Relaxed structures from a DFT study of the etch step (*N)3Si(OH) + H2O(g) + H2O(g) → (*N)2Si(OH)2 + *NH + H2O(g) (H2O breaking the Si-N back bond, with a second H2O as the proton's relay) on amorphous Si3N4 with 4.3 NH2 and 4.3 NH per nm²

They can include metastable forms, forms that only their symmetry keeps from distorting, and reference structures, such as a clean host or a free molecule. Many lattices were held, and may come from another functional. Learned potentials proposed many of the starting structures, and made any amorphous part.

A slab (29 H, 45 N, 2 O and 31 Si atoms), relaxed in r2SCAN+rVV10 with the first 39 atoms held:
107
Lattice="10.7284 0 0 0.5929 10.8538 0 0 0 25" pbc="T T F"
H 2.188 4.547 6
H 5.754 2.33 6.18
H 10.494 4.261 6.169
H 3.997 7.335 6.398
H 6.981 8.052 6.418
H 3.483 2.948 6.589
H 6.258 10.457 6.727
H 5.228 4.859 6.786
Si 1.007 4.577 6.898
H 1.956 8.568 7.009
H 10.335 1.802 7.179
N 3.734 6.919 7.282
Si 5.192 1.868 7.478
N 3.711 2.662 7.536
N 8.811 6.255 7.483
H 2.967 10.382 7.474
N 5.474 0.144 7.553
H 8.732 0.884 7.606
H 11.187 8.916 7.608
N 0.959 6.191 7.706
Si 7.428 7.49 7.714
N 8.138 0.096 7.828
Si 4.791 5.75 7.882
Si 2.231 7.385 7.867
N 10.335 8.554 8.019
N 1.193 3.546 8.275
Si 10.277 6.88 8.401
N 3.258 10.443 8.433
Si 10.619 2.415 8.501
N 6.178 6.616 8.522
Si 6.697 0.455 8.707
N 6.376 2.136 8.839
Si 2.889 3.427 8.774
Si 9.291 9.658 8.783
Si 8.696 4.95 8.914
N 7.897 8.588 8.904
N 9.094 3.269 8.985
N 3.942 4.813 9.137
N 2.371 7.853 9.543
Si 2.254 0.783 9.636
N 0.537 1.141 9.561
Si 3.502 9.253 9.623
Si 7.463 3.051 9.828
N 9.809 5.976 9.79
N 7.273 4.753 9.867
N 3.051 2.265 10.005
N 5.001 8.62 9.984
Si 6.664 8.913 10.054
Si 6.443 6.206 10.208
N 9.661 10.435 10.303
N 7.118 10.534 10.345
Si 3.925 5.089 10.832
N 3.448 10.546 10.829
Si 10.485 0.303 10.874
Si 1.993 7.065 11.134
N 7.104 7.565 11.079
N 5.03 6.279 11.242
N 2.31 5.326 11.348
Si 10.076 5.791 11.446
N 7.684 2.573 11.468
Si 8.442 10.342 11.522
Si 3.678 2.434 11.599
N 4.654 3.782 11.58
Si 4.721 7.931 11.591
N 0.999 9.823 11.717
N 10.527 4.142 11.8
N 0.408 7.121 11.774
N 10.142 1.416 12.108
N 3.067 8.021 12.147
N 4.793 1.267 12.175
Si 9.318 2.892 12.242
Si 4.529 10.657 12.204
Si 1.43 4.161 12.43
N 8.992 8.887 12.435
Si 6.452 1.812 12.549
H 5.101 3.996 12.469
N 8.776 6.041 12.527
Si 7.952 7.517 12.549
Si 10.689 8.645 12.471
N 5.426 9.231 12.493
N 2.288 2.631 12.651
N 7.384 0.42 12.881
Si 2.24 9.44 12.856
H 10.362 1.069 13.033
H 8.647 5.351 13.261
H 5.761 9.053 13.438
N 3.274 10.709 13.442
H 7.898 10.735 13.732
Si 2.215 1.453 13.936
N 6.153 2.848 13.875
N 9.035 3.274 13.913
N 0.953 8.882 13.923
N 7.045 7.588 14.037
N 1.292 4.716 14.062
H 0.866 5.624 14.203
H 6.465 6.779 14.233
H 6.869 3.433 14.277
H 9.913 3.563 14.346
H 8.653 2.515 14.468
H 5.339 2.691 14.455
H 2.114 4.625 14.647
H 1.1 8.155 14.614
O 0.761 1.279 14.695
H 0.506 0.348 14.796
H 7.621 7.768 14.85
O 3.293 2.048 15.045
H 3.334 1.537 15.859

A slab (29 H, 45 N, 2 O and 31 Si atoms), relaxed in r2SCAN+rVV10 with the first 39 atoms held:
107
Lattice="10.7284 0 0 0.5929 10.8538 0 0 0 25" pbc="T T F"
H 2.188 4.547 6
H 5.754 2.33 6.18
H 10.494 4.261 6.169
H 3.997 7.335 6.398
H 6.981 8.052 6.418
H 3.483 2.948 6.589
H 6.258 10.457 6.727
H 5.228 4.859 6.786
Si 1.007 4.577 6.898
H 1.956 8.568 7.009
H 10.335 1.802 7.179
N 3.734 6.919 7.282
Si 5.192 1.868 7.478
N 3.711 2.662 7.536
N 8.811 6.255 7.483
H 2.967 10.382 7.474
N 5.474 0.144 7.553
H 8.732 0.884 7.606
H 11.187 8.916 7.608
N 0.959 6.191 7.706
Si 7.428 7.49 7.714
N 8.138 0.096 7.828
Si 4.791 5.75 7.882
Si 2.231 7.385 7.867
N 10.335 8.554 8.019
N 1.193 3.546 8.275
Si 10.277 6.88 8.401
N 3.258 10.443 8.433
Si 10.619 2.415 8.501
N 6.178 6.616 8.522
Si 6.697 0.455 8.707
N 6.376 2.136 8.839
Si 2.889 3.427 8.774
Si 9.291 9.658 8.783
Si 8.696 4.95 8.914
N 7.897 8.588 8.904
N 9.094 3.269 8.985
N 3.942 4.813 9.137
N 2.371 7.853 9.543
Si 2.238 0.777 9.648
N 0.523 1.163 9.624
Si 3.494 9.256 9.622
Si 7.465 3.038 9.809
N 9.797 5.976 9.785
N 7.276 4.737 9.869
N 4.985 8.589 9.938
N 3.039 2.257 10.014
Si 6.651 8.903 10.064
Si 6.451 6.189 10.199
N 7.102 10.534 10.332
N 9.662 10.506 10.356
Si 3.89 5.083 10.816
N 3.422 10.531 10.85
Si 10.477 0.376 10.999
N 7.124 7.536 11.05
N 2.229 5.34 11.148
Si 1.944 7.064 11.055
N 5.04 6.232 11.23
N 7.63 2.529 11.443
Si 10.012 5.849 11.454
Si 4.704 7.884 11.537
Si 8.403 10.367 11.533
Si 3.501 2.395 11.684
N 4.425 3.787 11.715
N 11.097 7.17 11.707
N 1.005 9.863 11.815
N 10.451 4.214 11.857
N 3.052 7.919 12.103
N 4.679 1.252 12.222
Si 4.518 10.585 12.221
N 10.209 1.542 12.296
Si 9.205 2.945 12.258
Si 1.404 4.282 12.294
N 8.954 8.92 12.442
N 5.504 9.18 12.358
Si 6.348 1.803 12.54
H 4.971 3.983 12.546
Si 10.649 8.661 12.47
N 2.041 2.652 12.618
N 8.765 6.111 12.574
Si 7.907 7.554 12.56
N 7.302 0.431 12.886
Si 2.256 9.268 12.896
H 8.554 5.362 13.23
H 5.762 9.002 13.331
Si 0.713 1.855 13.526
N 3.462 10.272 13.546
N 8.667 3.449 13.829
N 1.586 5.115 13.846
H 1.232 6.066 13.811
H 7.865 10.773 13.756
N 6.003 2.831 13.871
N 0.921 8.749 13.927
N 6.995 7.631 14.044
H 2.56 5.168 14.13
H 6.613 3.54 14.242
H 2.587 0.055 14.275
H 8.194 2.694 14.317
H 6.436 6.813 14.26
H 5.166 2.66 14.406
H 9.492 3.627 14.401
H 0.988 10.57 14.376
O 0.77 0.605 14.559
H 0.847 3.874 14.579
O 0.407 2.978 14.675
H 0.984 8.054 14.659
H 7.569 7.841 14.852

A slab (31 H, 45 N, 3 O and 31 Si atoms), relaxed in r2SCAN+rVV10 with the first 39 atoms held:
110
Lattice="10.7284 0 0 0.5929 10.8538 0 0 0 25" pbc="T T F"
H 2.188 4.547 6
H 5.754 2.33 6.18
H 10.494 4.261 6.169
H 3.997 7.335 6.398
H 6.981 8.052 6.418
H 3.483 2.948 6.589
H 6.258 10.457 6.727
H 5.228 4.859 6.786
Si 1.007 4.577 6.898
H 1.956 8.568 7.009
H 10.335 1.802 7.179
N 3.734 6.919 7.282
Si 5.192 1.868 7.478
N 3.711 2.662 7.536
N 8.811 6.255 7.483
H 2.967 10.382 7.474
N 5.474 0.144 7.553
H 8.732 0.884 7.606
H 11.187 8.916 7.608
N 0.959 6.191 7.706
Si 7.428 7.49 7.714
N 8.138 0.096 7.828
Si 4.791 5.75 7.882
Si 2.231 7.385 7.867
N 10.335 8.554 8.019
N 1.193 3.546 8.275
Si 10.277 6.88 8.401
N 3.258 10.443 8.433
Si 10.619 2.415 8.501
N 6.178 6.616 8.522
Si 6.697 0.455 8.707
N 6.376 2.136 8.839
Si 2.889 3.427 8.774
Si 9.291 9.658 8.783
Si 8.696 4.95 8.914
N 7.897 8.588 8.904
N 9.094 3.269 8.985
N 3.942 4.813 9.137
N 2.371 7.853 9.543
Si 2.261 0.792 9.615
N 0.541 1.138 9.559
Si 3.488 9.26 9.631
Si 7.496 3.032 9.838
N 9.801 5.964 9.784
N 7.275 4.744 9.89
N 3.086 2.253 9.985
N 4.982 8.632 10.008
Si 6.643 8.919 10.043
Si 6.428 6.205 10.219
N 7.103 10.533 10.342
N 9.644 10.523 10.314
Si 3.933 5.09 10.825
N 3.416 10.556 10.814
Si 10.524 0.268 10.893
Si 1.969 7.061 11.105
N 7.032 7.596 11.108
N 5.013 6.284 11.247
N 2.309 5.337 11.299
Si 10.018 5.745 11.442
N 7.794 2.465 11.456
Si 8.423 10.337 11.516
Si 3.677 2.448 11.599
N 4.662 3.785 11.579
Si 4.718 7.944 11.625
N 0.956 9.678 11.61
N 10.505 4.114 11.818
N 11.11 7.039 11.76
N 3.038 7.988 12.144
N 4.742 1.266 12.235
N 10.503 1.354 12.266
Si 9.431 2.755 12.28
Si 4.374 10.71 12.269
Si 1.432 4.234 12.361
Si 10.631 8.564 12.404
N 8.962 8.857 12.36
Si 6.46 1.764 12.544
N 2.242 2.708 12.545
H 5.13 3.99 12.461
N 8.709 6.017 12.507
Si 7.911 7.514 12.57
N 5.255 9.284 12.601
Si 2.146 9.363 12.819
N 7.384 0.382 12.894
Si 1.299 1.415 13.218
H 8.548 5.313 13.218
N 2.92 10.833 13.32
H 5.702 9.114 13.495
N 6.196 2.888 13.814
H 7.917 10.733 13.778
N 9.031 3.159 13.927
N 0.869 8.772 13.873
N 1.308 4.768 14.028
N 7.073 7.623 14.06
H 7.007 3.343 14.216
H 0.729 5.591 14.162
H 9.82 3.613 14.376
H 8.796 2.345 14.489
H 5.481 2.66 14.489
H 2.2 4.939 14.484
H 6.725 6.785 14.504
H 1.03 8.006 14.518
H 7.413 8.298 14.743
O 0.908 1.853 14.76
H 1.006 2.816 14.875
H 10.931 9.997 15.075
H 10.436 0.593 15.592
O 7.972 10.028 15.614
H 8.923 10.305 15.716
O 10.55 10.616 15.745
H 7.52 10.359 16.395

A slab (27 H, 45 N, 1 O and 31 Si atoms), relaxed in r2SCAN+rVV10 with the first 39 atoms held:
104
Lattice="10.7284 0 0 0.5929 10.8538 0 0 0 25" pbc="T T F"
H 2.188 4.547 6
H 5.754 2.33 6.18
H 10.494 4.261 6.169
H 3.997 7.335 6.398
H 6.981 8.052 6.418
H 3.483 2.948 6.589
H 6.258 10.457 6.727
H 5.228 4.859 6.786
Si 1.007 4.577 6.898
H 1.956 8.568 7.009
H 10.335 1.802 7.179
N 3.734 6.919 7.282
Si 5.192 1.868 7.478
N 3.711 2.662 7.536
N 8.811 6.255 7.483
H 2.967 10.382 7.474
N 5.474 0.144 7.553
H 8.732 0.884 7.606
H 11.187 8.916 7.608
N 0.959 6.191 7.706
Si 7.428 7.49 7.714
N 8.138 0.096 7.828
Si 4.791 5.75 7.882
Si 2.231 7.385 7.867
N 10.335 8.554 8.019
N 1.193 3.546 8.275
Si 10.277 6.88 8.401
N 3.258 10.443 8.433
Si 10.619 2.415 8.501
N 6.178 6.616 8.522
Si 6.697 0.455 8.707
N 6.376 2.136 8.839
Si 2.889 3.427 8.774
Si 9.291 9.658 8.783
Si 8.696 4.95 8.914
N 7.897 8.588 8.904
N 9.094 3.269 8.985
N 3.942 4.813 9.137
N 2.371 7.853 9.543
Si 2.262 0.794 9.616
N 0.541 1.138 9.561
Si 3.485 9.262 9.63
Si 7.497 3.029 9.84
N 9.799 5.965 9.784
N 7.276 4.742 9.896
N 3.086 2.256 9.988
N 4.979 8.627 10.001
Si 6.639 8.918 10.04
Si 6.424 6.201 10.216
N 7.103 10.531 10.344
N 9.647 10.522 10.314
Si 3.928 5.093 10.825
N 3.423 10.559 10.811
Si 10.53 0.265 10.899
Si 1.963 7.067 11.107
N 7.038 7.59 11.098
N 2.305 5.341 11.293
N 5.012 6.287 11.252
Si 10.028 5.746 11.441
N 7.795 2.454 11.458
Si 8.427 10.337 11.508
Si 3.67 2.448 11.606
N 4.656 3.788 11.584
Si 4.697 7.948 11.618
N 0.964 9.672 11.603
N 10.51 4.113 11.805
N 11.106 7.046 11.758
N 3.031 7.992 12.148
N 4.743 1.267 12.241
N 10.501 1.351 12.27
Si 9.441 2.754 12.281
Si 4.37 10.709 12.27
Si 1.434 4.232 12.359
Si 10.636 8.571 12.42
N 8.96 8.86 12.369
Si 6.456 1.77 12.545
H 5.123 3.996 12.465
N 8.729 6.026 12.518
Si 7.918 7.513 12.543
N 2.237 2.705 12.551
N 5.256 9.28 12.591
Si 2.135 9.368 12.842
N 7.39 0.385 12.899
Si 1.293 1.411 13.245
H 8.514 5.298 13.19
N 2.928 10.834 13.32
H 5.742 9.114 13.467
H 7.883 10.677 13.733
N 6.212 2.894 13.817
N 9.048 3.188 13.923
N 0.855 8.802 13.869
N 1.317 4.79 14.016
N 7.044 7.637 14.039
H 0.826 5.672 14.126
H 7.035 3.339 14.208
H 9.833 3.685 14.336
H 6.471 6.841 14.297
H 8.875 2.38 14.515
H 5.495 2.685 14.497
H 2.214 4.879 14.484
H 0.957 8.151 14.634
O 0.901 1.84 14.775
H 7.631 7.872 14.831
H 0.989 2.798 14.899
